DFT results

According to optB88-vdW, the Ta_Nb⁰ defect in TaNbC [#12] (in-plane strain: +1.5% biaxial, plane: (11-20), cell size: 24 atoms, μ_i = μ_i(pure element)) (remark: doubtful: it includes the strain energy of another functional's geometry) has an E_f of -0.17 eV.